CuTaO3 (space group R-3c), temperature: 300 | r2SCAN+U | lattice thermal conductivity along the c axis at 300 K (BTE, r2SCAN+U): 6.07 W/(m K)
BaCu2O4 (space group Fmmm, orthorhombic), temperature: 300 | r2SCAN+U | lattice thermal conductivity along the c axis at 300 K (BTE, r2SCAN+U): 30.51 W/(m K)
Rb5Cu5O8(O2)2 (space group C2/m, monoclinic), temperature: 300 | r2SCAN+U | lattice thermal conductivity along the c axis at 300 K (BTE, r2SCAN+U): 0.71 W/(m K)
Zn2Mo3O8 (space group P63mc, hexagonal), temperature: 300 | r2SCAN+U | lattice thermal conductivity along the c axis at 300 K (BTE, r2SCAN+U): 7.07 W/(m K)
CsTi2V3O12 (space group R-3c, rhombohedral), temperature: 300 | r2SCAN+U | lattice thermal conductivity along the c axis at 300 K (BTE, r2SCAN+U): 1.81 W/(m K)
BeCo2O4 (space group Fd-3m, cubic), temperature: 300 | r2SCAN+U | lattice thermal conductivity along the c axis at 300 K (BTE, r2SCAN+U): 78.52 W/(m K)
Sr3WO6 (space group P21/c), temperature: 300 | r2SCAN+U | lattice thermal conductivity along the c axis at 300 K (BTE, r2SCAN+U): 1.93 W/(m K)
β-vanadium pentoxide, temperature: 300 | r2SCAN+U+rVV10 | lattice thermal conductivity along the c axis at 300 K (BTE, r2SCAN+U): 6.08 W/(m K) [expt.: V2O5 (Pmmn): thermal conductivity = 4.4 W/(m K) (298 K)]
stolzite (lead tungstate), temperature: 300 | r2SCAN+U | lattice thermal conductivity along the c axis at 300 K (BTE, r2SCAN+U): 1.37 W/(m K)
CuRhO2 (space group P63/mmc, hexagonal), temperature: 300, grain: 50 | r2SCAN+U | lattice thermal conductivity along the c axis at 300 K (BTE, r2SCAN+U): 71.13 W/(m K) | r2SCAN+U lattice thermal conductivity at 300 K for a grain size of 50 nm, normalized to the bulk value: 33 %
V2WO8 (space group P212121, orthorhombic), temperature: 300 | r2SCAN+U | lattice thermal conductivity along the c axis at 300 K (BTE, r2SCAN+U): 1.29 W/(m K)
Ba2MoO5 (space group P212121, orthorhombic), temperature: 300 | r2SCAN+U | lattice thermal conductivity along the c axis at 300 K (BTE, r2SCAN+U): 1.13 W/(m K)
samarium vanadate (SmVO4) (space group P21/c, monoclinic), temperature: 300 | r2SCAN+U | lattice thermal conductivity along the c axis at 300 K (BTE, r2SCAN+U): 2.57 W/(m K)
Cu3HfTa3O11 (space group Cc, monoclinic), temperature: 300 | r2SCAN+U | lattice thermal conductivity along the c axis at 300 K (BTE, r2SCAN+U): 1.63 W/(m K)
tungsten trioxide (WO3) (space group P6, hexagonal), temperature: 300 | r2SCAN+U | lattice thermal conductivity along the c axis at 300 K (BTE, r2SCAN+U): 7.99 W/(m K)
SrCu2O4 (space group Fmmm, orthorhombic), temperature: 300 | r2SCAN+U | lattice thermal conductivity along the c axis at 300 K (BTE, r2SCAN+U): 30.73 W/(m K)